Calculated properties

PtRb2H4 (space group P42/mnm, no. 136), conduction electrons
functional: HSE06 with spin–orbit coupling
highest power factor over relaxation time (300 K): 19 ×10¹⁰ W/(m K² s)
highest power factor over relaxation time (600 K): 34 ×10¹⁰ W/(m K² s)
highest power factor over relaxation time (900 K): 43 ×10¹⁰ W/(m K² s)

ScCu2YTe4 (space group P2/m, no. 10), free holes
functional: r²SCAN with spin–orbit coupling
remark: The undoped crystal's own electrons and holes change the coefficient by 10 μV/K or more up to 10¹⁸ per cm³ at 300 K, up to 10¹⁹ at 600 K and up to 10²⁰ at 900 K, and the second set's often at heavier doping and lower temperature too. Those values hang on the gap, and on giving electrons and holes the same relaxation time. r2SCAN usually makes a gap too narrow. HSE06 gives these bands a gap of 0.49 eV
highest power factor over relaxation time (300 K): 4.1 ×10¹⁰ W/(m K² s)
highest power factor over relaxation time (600 K): 13 ×10¹⁰ W/(m K² s)
highest power factor over relaxation time (900 K): 24 ×10¹⁰ W/(m K² s)

PdAu2F6 (space group P-1), electrons
functional: HSE06 with spin–orbit coupling
highest power factor over relaxation time (300 K): 13 ×10¹⁰ W/(m K² s)
highest power factor over relaxation time (600 K): 27 ×10¹⁰ W/(m K² s)
highest power factor over relaxation time (900 K): 33 ×10¹⁰ W/(m K² s)

FeMg2BaH8 (space group P-3m1, no. 164), free holes
functional: r²SCAN with spin–orbit coupling
remark: The holes are so heavy that they may hop rather than move in bands, which the calculation assumes
highest power factor over relaxation time (300 K): 17 ×10¹⁰ W/(m K² s)
highest power factor over relaxation time (600 K): 20 ×10¹⁰ W/(m K² s)
highest power factor over relaxation time (900 K): 20 ×10¹⁰ W/(m K² s)